Calculated properties

PBEsol on HSE06 geometries gives the F_O–Mg_Hf center in ZrHfO4 (Pc, #7) (polar orthorhombic phase, Hf and Zr in alternate (001) planes, charge 0, spin 1/2, on the O site with 1 Hf and 2 Zr at a mean 2.11 Å, about C1 symmetry, nucleus: F with 2 Zr at 2.11 to 2.25 Å and 1 Mg at 2.28 Å, part of the defect, 3.03 Å from the atom with the most spin) (remark: this charge is never the stable one; in a test radical the isotropic part was over 25% off the all-electron value) an isotropic ¹⁹F hyperfine coupling a of -2.58 MHz and an axial ¹⁹F hyperfine coupling b (A∥ = a + 2b) of 3.72 MHz.

r2SCAN on HSE06 geometries predicts that the F_O–V_Si center in zircon (ZrSiO4) (charge 0, spin 1/2, about Cs symmetry, nucleus: F with 2 Zr at 2.04 to 2.24 Å, part of the defect, 2.65 Å from the atom with the most spin) (remark: in a test radical the isotropic part was over 25% off the all-electron value) has an isotropic ¹⁹F hyperfine coupling a of -7.10 MHz and an axial ¹⁹F hyperfine coupling b (A∥ = a + 2b) of 1.85 MHz.

PBEsol on HSE06 geometries gives the F_O–H_i center in θ-Al2O3 (C2/m, #12) (charge +1, spin 1/2, on the O site with 3 Al at a mean 1.83 Å, about C1 symmetry, nucleus: F with 3 Al at 1.86 to 2.13 Å, part of the defect, 2.19 Å from the atom with the most spin) (remark: this charge is never the stable one; in a test radical the isotropic part was over 25% off the all-electron value) an isotropic ¹⁹F hyperfine coupling a of 380 MHz and an axial ¹⁹F hyperfine coupling b (A∥ = a + 2b) of 46.4 MHz.

PBEsol on HSE06 geometries predicts that the Al_Ti–F_O center in tetragonal TiSrO3 (I4/mcm, #140) (charge +1, spin 1/2, on the O site with 4 Sr and 2 Ti at a mean 2.49 Å, about C1 symmetry, nucleus: F with 1 Al at 2.00 Å, 1 Ti at 2.20 Å and 2 Sr at 2.64 to 2.72 Å, part of the defect, 2.64 Å from the atom with the most spin) (remark: some of the distortion may be the host's own; in a test radical the isotropic part was over 25% off the all-electron value) has an isotropic ¹⁹F hyperfine coupling a of -13.4 MHz and an axial ¹⁹F hyperfine coupling b (A∥ = a + 2b) of 0.99 MHz.

DD-PBE0 on HSE06 geometries gives the F_O–Zr_La center in A-type La2O3 (charge -1, spin 1/2, on the O site with 6 La at a mean 2.73 Å, about C1 symmetry, nucleus: F with 5 La at 2.61 to 2.93 Å and 2 O at 2.94 to 2.98 Å, part of the defect, 2.77 Å from the atom with the most spin) (remark: the cell is far too small for this state) an isotropic ¹⁹F hyperfine coupling a of 3.56 MHz, an axial ¹⁹F hyperfine coupling b (A∥ = a + 2b) of 0.67 MHz and a net spin on the atom (in its Voronoi cell) of 0.001 electrons.

DFT-HSE06 gives the Al_Si–F_O center in hafnon (HfSiO4) (charge -1, spin 1/2, about Cs symmetry, nucleus: F with 1 Al at 1.74 Å and 2 Hf at 2.23 to 2.35 Å, part of the defect, 2.23 Å from the atom with the most spin) (remark: this charge is never the stable one; in a test radical the isotropic part was over 25% off the all-electron value) an isotropic ¹⁹F hyperfine coupling a of -12.2 MHz and an axial ¹⁹F hyperfine coupling b (A∥ = a + 2b) of 21.8 MHz.